- PtZrS3Te [P3m1, #156], -0.5% (0001) biaxial strain: HSEsol+SOC computed E_g^dir 1.068 eV
- I2Cl [C2, #5]: DFT (LDA) volume 33.8 Å³ per atom
- SnRh2V [I4/mmm, #139]: optPBE-vdW density of states within about 0.4 eV of the Fermi energy 0.830 states/eV per atom, spin polarisation near the Fermi level 55.56 %, largest single-site spin moment (m_max) 1.149 μB
- Al4TiIr2 [R-3m, #166], cell parameters taken from Ir2CuAl4: DFT (r2SCAN) density of states within about 0.2 eV of the Fermi energy 0.290 states/eV per atom
- ordered W0.75Mo0.25S0.75Se1.25 [P3m1, #156], under 4.5 GPa pressure: r2SCAN+D3(BJ) volume 18.2 Å³ per atom
- ordered WGe0.5Si1.5 [P4/mmm, #123]: SCAN heat of formation -0.17 eV/atom
- Co3Si [Pm-3m, #221], -0.75% (111) biaxial strain: SevenNet-l3i5 (machine-learned potential) volume 10.4 Å³ per atom
- ordered CsVBr2.5Cl0.5 [Amm2, #38]: PET-OMat-S (machine-learned potential) (remark: not the ground state; without LO-TO splitting) ω_max(Γ) 279 1/cm
- Hf4CO3 [Pm-3m, #221]: SevenNet-l3i5 (machine-learned potential) wavenumber of the lowest-lying optical phonon at the Brillouin zone centre (negative if imaginary) -110.5 1/cm
- SnCeO4 [P4/mmm, #123], -4.5% biaxial strain in (001), no Poisson relaxation: r2SCAN+D3(BJ)-ATM computed E_g^dir 2.013 eV
- ordered In0.5Ga0.5Sb0.5As0.5 [Cc, #9]: PET-MAD-S 1.6 (machine-learned potential) heat of formation -0.30 eV/atom
- GaZn2AgSe4 [I-42m, #121], +1.2% strain applied along the [110] axis: hybrid DFT (HSE06) wavenumber of the lowest-lying optical phonon at the Brillouin zone centre (negative if imaginary) 48.86 1/cm